First-principles data

Ta₃Zr₂HfN₆ (space group #156), Na incorporated on the Ta sublattice (Na_Ta) (site 1 of 3), on 1 of 12 sublattice sites
functional: r2SCAN
remark: doubtful
substitution energy: 2.08 eV

hexagonal tungsten disilicide (space group #180), Ge incorporated on the Si sublattice (Ge_Si), on 1 of 18 sublattice sites
functional: PET-MAD-S 1.6 (machine-learned potential)
substitution energy: 0.78 eV